Computed values

formula	space group	case	method	result
xenotime YPO4	I41/amd	temperature: 300	Boltzmann equation in PET-MAD, on a structure that the potential relaxed and DFT didn't	off-diagonal share of the lattice thermal conductivity at 300 K in an MLIP-based BTE calculation 2 %; proportion of heat-carrying phonon scattering due to 4-phonon interactions at 300 K (Peierls-Boltzmann equation, machine-learning force field) 6 %; mean free path above which phonons carry half of the heat at 300 K (Boltzmann transport, machine-learned potential) 41.7 nm
K2WO4	Fd-3m	temperature: 300	Boltzmann equation in PET-MAD, on a structure that the potential relaxed and DFT didn't	off-diagonal share of the lattice thermal conductivity at 300 K in an MLIP-based BTE calculation 17 %; proportion of heat-carrying phonon scattering due to 4-phonon interactions at 300 K (Peierls-Boltzmann equation, machine-learning force field) 14 %; mean free path above which phonons carry half of the heat at 300 K (Boltzmann transport, machine-learned potential) 9.1 nm
CdP4	P21/c	temperature: 300	Boltzmann equation in PET-MAD, on a structure that the potential relaxed and DFT didn't	off-diagonal share of the lattice thermal conductivity at 300 K in an MLIP-based BTE calculation 12 %; proportion of heat-carrying phonon scattering due to 4-phonon interactions at 300 K (Peierls-Boltzmann equation, machine-learning force field) 14 %; mean free path above which phonons carry half of the heat at 300 K (Boltzmann transport, machine-learned potential) 2.7 nm
LuSF	Pnma	temperature: 300	Boltzmann equation in PET-MAD, on a structure that the potential relaxed and DFT didn't	off-diagonal share of the lattice thermal conductivity at 300 K in an MLIP-based BTE calculation 6 %; proportion of heat-carrying phonon scattering due to 4-phonon interactions at 300 K (Peierls-Boltzmann equation, machine-learning force field) 5 %; mean free path above which phonons carry half of the heat at 300 K (Boltzmann transport, machine-learned potential) 24.5 nm
Ca3Cu2Be2As4	P-3m1	temperature: 300	Boltzmann equation in PET-MAD, on a structure that the potential relaxed and DFT didn't	off-diagonal share of the lattice thermal conductivity at 300 K in an MLIP-based BTE calculation 3 %; proportion of heat-carrying phonon scattering due to 4-phonon interactions at 300 K (Peierls-Boltzmann equation, machine-learning force field) 8 %; mean free path above which phonons carry half of the heat at 300 K (Boltzmann transport, machine-learned potential) 21.3 nm
Ba3CaB8S16	P422	temperature: 300	Boltzmann equation in PET-MAD, on a structure that the potential relaxed and DFT didn't	off-diagonal share of the lattice thermal conductivity at 300 K in an MLIP-based BTE calculation 7 %; proportion of heat-carrying phonon scattering due to 4-phonon interactions at 300 K (Peierls-Boltzmann equation, machine-learning force field) 6 %; mean free path above which phonons carry half of the heat at 300 K (Boltzmann transport, machine-learned potential) 11.2 nm
NiP2	Pnnm	temperature: 300	Boltzmann equation in PET-OMat, on a structure that the potential relaxed and DFT didn't	off-diagonal share of the lattice thermal conductivity at 300 K in an MLIP-based BTE calculation 0.0 %; proportion of heat-carrying phonon scattering due to 4-phonon interactions at 300 K (Peierls-Boltzmann equation, machine-learning force field) 5 %; mean free path above which phonons carry half of the heat at 300 K (Boltzmann transport, machine-learned potential) 73.0 nm
Cu3PSe4	Pmn21	temperature: 300	Boltzmann equation in PET-MAD, on a structure that the potential relaxed and DFT didn't	off-diagonal share of the lattice thermal conductivity at 300 K in an MLIP-based BTE calculation 5 %; proportion of heat-carrying phonon scattering due to 4-phonon interactions at 300 K (Peierls-Boltzmann equation, machine-learning force field) 10 %; mean free path above which phonons carry half of the heat at 300 K (Boltzmann transport, machine-learned potential) 80.7 nm
RbInTe2	I4/mcm	temperature: 300	Boltzmann equation in PET-MAD, on a structure that the potential relaxed and DFT didn't	off-diagonal share of the lattice thermal conductivity at 300 K in an MLIP-based BTE calculation 5 %; proportion of heat-carrying phonon scattering due to 4-phonon interactions at 300 K (Peierls-Boltzmann equation, machine-learning force field) 15 %; mean free path above which phonons carry half of the heat at 300 K (Boltzmann transport, machine-learned potential) 12.1 nm
MgTh3As2O4	I-4m2	temperature: 300	Boltzmann equation in PET-MAD, on a structure that the potential relaxed and DFT didn't	off-diagonal share of the lattice thermal conductivity at 300 K in an MLIP-based BTE calculation 3 %; proportion of heat-carrying phonon scattering due to 4-phonon interactions at 300 K (Peierls-Boltzmann equation, machine-learning force field) 5 %; mean free path above which phonons carry half of the heat at 300 K (Boltzmann transport, machine-learned potential) 22.3 nm
Pa2UO8	Cmmm	temperature: 300	Boltzmann equation in PET-OMat, on a structure that the potential relaxed and DFT didn't	off-diagonal share of the lattice thermal conductivity at 300 K in an MLIP-based BTE calculation 9 %; proportion of heat-carrying phonon scattering due to 4-phonon interactions at 300 K (Peierls-Boltzmann equation, machine-learning force field) 9 %; mean free path above which phonons carry half of the heat at 300 K (Boltzmann transport, machine-learned potential) 17.5 nm
LiHgGaF6	P-31c	temperature: 300	Boltzmann equation in PET-MAD, on a structure that the potential relaxed and DFT didn't	off-diagonal share of the lattice thermal conductivity at 300 K in an MLIP-based BTE calculation 23 %; proportion of heat-carrying phonon scattering due to 4-phonon interactions at 300 K (Peierls-Boltzmann equation, machine-learning force field) 11 %; mean free path above which phonons carry half of the heat at 300 K (Boltzmann transport, machine-learned potential) 10.6 nm
Cs2NaAsO4	P21/m	temperature: 300	Boltzmann equation in PET-MAD, on a structure that the potential relaxed and DFT didn't	off-diagonal share of the lattice thermal conductivity at 300 K in an MLIP-based BTE calculation 23 %; proportion of heat-carrying phonon scattering due to 4-phonon interactions at 300 K (Peierls-Boltzmann equation, machine-learning force field) 16 %; mean free path above which phonons carry half of the heat at 300 K (Boltzmann transport, machine-learned potential) 6.4 nm
ordered Cs0.5Na0.5IO3	R3	temperature: 300	Boltzmann equation in PET-MAD, on a structure that the potential relaxed and DFT didn't	off-diagonal share of the lattice thermal conductivity at 300 K in an MLIP-based BTE calculation 24 %; proportion of heat-carrying phonon scattering due to 4-phonon interactions at 300 K (Peierls-Boltzmann equation, machine-learning force field) 17 %; mean free path above which phonons carry half of the heat at 300 K (Boltzmann transport, machine-learned potential) 6.5 nm
TiSnO4	P2/c	temperature: 300	Boltzmann equation in PET-MAD, on a structure that the potential relaxed and DFT didn't	off-diagonal share of the lattice thermal conductivity at 300 K in an MLIP-based BTE calculation 4 %; proportion of heat-carrying phonon scattering due to 4-phonon interactions at 300 K (Peierls-Boltzmann equation, machine-learning force field) 4 %; mean free path above which phonons carry half of the heat at 300 K (Boltzmann transport, machine-learned potential) 44.5 nm
half-Heusler NbRuSb	F-43m	temperature: 300	Boltzmann equation in PET-OMat, on a structure that the potential relaxed and DFT didn't	off-diagonal share of the lattice thermal conductivity at 300 K in an MLIP-based BTE calculation 0.0 %; proportion of heat-carrying phonon scattering due to 4-phonon interactions at 300 K (Peierls-Boltzmann equation, machine-learning force field) 4 %; mean free path above which phonons carry half of the heat at 300 K (Boltzmann transport, machine-learned potential) 61.1 nm
MgMoN2	P63/mmc	temperature: 300	Boltzmann equation in PET-MAD, on a structure that the potential relaxed and DFT didn't	off-diagonal share of the lattice thermal conductivity at 300 K in an MLIP-based BTE calculation 0.0 %; proportion of heat-carrying phonon scattering due to 4-phonon interactions at 300 K (Peierls-Boltzmann equation, machine-learning force field) 2 %; mean free path above which phonons carry half of the heat at 300 K (Boltzmann transport, machine-learned potential) 59.7 nm
BaCaAs2	P-62m	temperature: 300	Boltzmann equation in PET-MAD, on a structure that the potential relaxed and DFT didn't	off-diagonal share of the lattice thermal conductivity at 300 K in an MLIP-based BTE calculation 8 %; proportion of heat-carrying phonon scattering due to 4-phonon interactions at 300 K (Peierls-Boltzmann equation, machine-learning force field) 6 %; mean free path above which phonons carry half of the heat at 300 K (Boltzmann transport, machine-learned potential) 27.7 nm
ThNF	F-43m	temperature: 300	Boltzmann equation in PET-MAD, on a structure that the potential relaxed and DFT didn't	off-diagonal share of the lattice thermal conductivity at 300 K in an MLIP-based BTE calculation 4 %; proportion of heat-carrying phonon scattering due to 4-phonon interactions at 300 K (Peierls-Boltzmann equation, machine-learning force field) 9 %; mean free path above which phonons carry half of the heat at 300 K (Boltzmann transport, machine-learned potential) 33.5 nm
PdTeO3	Pnma	temperature: 300	Boltzmann equation in PET-MAD, on a structure that the potential relaxed and DFT didn't	off-diagonal share of the lattice thermal conductivity at 300 K in an MLIP-based BTE calculation 8 %; proportion of heat-carrying phonon scattering due to 4-phonon interactions at 300 K (Peierls-Boltzmann equation, machine-learning force field) 7 %; mean free path above which phonons carry half of the heat at 300 K (Boltzmann transport, machine-learned potential) 19.6 nm
delafossite CuRhO2	-	temperature: 300, grain: 20	Boltzmann equation in PET-MAD, on a structure that the potential relaxed and DFT didn't	off-diagonal share of the lattice thermal conductivity at 300 K in an MLIP-based BTE calculation 0.0 %; proportion of heat-carrying phonon scattering due to 4-phonon interactions at 300 K (Peierls-Boltzmann equation, machine-learning force field) 23 %; mean free path above which phonons carry half of the heat at 300 K (Boltzmann transport, machine-learned potential) 56.2 nm; average lattice thermal conductivity at 300 K for a grain size of 20 nm (BTE, machine-learning potential) 13.1 W/mK
Cs3Na2GeP3	P-62m	temperature: 300	Boltzmann equation in PET-MAD, on a structure that the potential relaxed and DFT didn't	off-diagonal share of the lattice thermal conductivity at 300 K in an MLIP-based BTE calculation 7 %; proportion of heat-carrying phonon scattering due to 4-phonon interactions at 300 K (Peierls-Boltzmann equation, machine-learning force field) 14 %; mean free path above which phonons carry half of the heat at 300 K (Boltzmann transport, machine-learned potential) 32.3 nm
CdPdF4	C2/m	temperature: 300	Boltzmann equation in PET-MAD, on a structure that the potential relaxed and DFT didn't	off-diagonal share of the lattice thermal conductivity at 300 K in an MLIP-based BTE calculation 13 %; proportion of heat-carrying phonon scattering due to 4-phonon interactions at 300 K (Peierls-Boltzmann equation, machine-learning force field) 12 %; mean free path above which phonons carry half of the heat at 300 K (Boltzmann transport, machine-learned potential) 7.0 nm
SmAsO4	P6222	temperature: 300	Boltzmann equation in PET-OMat, on a structure that the potential relaxed and DFT didn't	off-diagonal share of the lattice thermal conductivity at 300 K in an MLIP-based BTE calculation 24 %; proportion of heat-carrying phonon scattering due to 4-phonon interactions at 300 K (Peierls-Boltzmann equation, machine-learning force field) 10 %; mean free path above which phonons carry half of the heat at 300 K (Boltzmann transport, machine-learned potential) 8.7 nm
orthorhombic ZnSnN2	Pna21	temperature: 300	Boltzmann equation in PET-MAD, on a structure that the potential relaxed and DFT didn't	off-diagonal share of the lattice thermal conductivity at 300 K in an MLIP-based BTE calculation 0.0 %; proportion of heat-carrying phonon scattering due to 4-phonon interactions at 300 K (Peierls-Boltzmann equation, machine-learning force field) 5 %; mean free path above which phonons carry half of the heat at 300 K (Boltzmann transport, machine-learned potential) 247.6 nm
Ag3BO3	R-3c	temperature: 300	Boltzmann equation in PET-MAD, on a structure that the potential relaxed and DFT didn't	off-diagonal share of the lattice thermal conductivity at 300 K in an MLIP-based BTE calculation 35 %; proportion of heat-carrying phonon scattering due to 4-phonon interactions at 300 K (Peierls-Boltzmann equation, machine-learning force field) 27 %; mean free path above which phonons carry half of the heat at 300 K (Boltzmann transport, machine-learned potential) 2.0 nm
CsRbPt3Se4	Fmm2	temperature: 300	Boltzmann equation in PET-MAD, on a structure that the potential relaxed and DFT didn't	off-diagonal share of the lattice thermal conductivity at 300 K in an MLIP-based BTE calculation 8 %; proportion of heat-carrying phonon scattering due to 4-phonon interactions at 300 K (Peierls-Boltzmann equation, machine-learning force field) 16 %; mean free path above which phonons carry half of the heat at 300 K (Boltzmann transport, machine-learned potential) 12.3 nm
CsGaO2	I-42d	temperature: 300	Boltzmann equation in PET-MAD, on a structure that the potential relaxed and DFT didn't	off-diagonal share of the lattice thermal conductivity at 300 K in an MLIP-based BTE calculation 27 %; proportion of heat-carrying phonon scattering due to 4-phonon interactions at 300 K (Peierls-Boltzmann equation, machine-learning force field) 27 %; mean free path above which phonons carry half of the heat at 300 K (Boltzmann transport, machine-learned potential) 1.7 nm
Ag2ZnSiO4	P4122	temperature: 300	Boltzmann equation in PET-MAD, on a structure that the potential relaxed and DFT didn't	off-diagonal share of the lattice thermal conductivity at 300 K in an MLIP-based BTE calculation 8 %; proportion of heat-carrying phonon scattering due to 4-phonon interactions at 300 K (Peierls-Boltzmann equation, machine-learning force field) 18 %; mean free path above which phonons carry half of the heat at 300 K (Boltzmann transport, machine-learned potential) 16.0 nm
Ca2BeAs2	Ibam	temperature: 300	Boltzmann equation in PET-MAD, on a structure that the potential relaxed and DFT didn't	off-diagonal share of the lattice thermal conductivity at 300 K in an MLIP-based BTE calculation 4 %; proportion of heat-carrying phonon scattering due to 4-phonon interactions at 300 K (Peierls-Boltzmann equation, machine-learning force field) 10 %; mean free path above which phonons carry half of the heat at 300 K (Boltzmann transport, machine-learned potential) 18.0 nm
KTaB2O6	R-3	temperature: 300	Boltzmann equation in PET-MAD, on a structure that the potential relaxed and DFT didn't	off-diagonal share of the lattice thermal conductivity at 300 K in an MLIP-based BTE calculation 12 %; proportion of heat-carrying phonon scattering due to 4-phonon interactions at 300 K (Peierls-Boltzmann equation, machine-learning force field) 16 %; mean free path above which phonons carry half of the heat at 300 K (Boltzmann transport, machine-learned potential) 8.9 nm
CsCu3TiTe4	P21/m	temperature: 300	Boltzmann equation in PET-MAD, on a structure that the potential relaxed and DFT didn't	off-diagonal share of the lattice thermal conductivity at 300 K in an MLIP-based BTE calculation 21 %; proportion of heat-carrying phonon scattering due to 4-phonon interactions at 300 K (Peierls-Boltzmann equation, machine-learning force field) 16 %; mean free path above which phonons carry half of the heat at 300 K (Boltzmann transport, machine-learned potential) 11.6 nm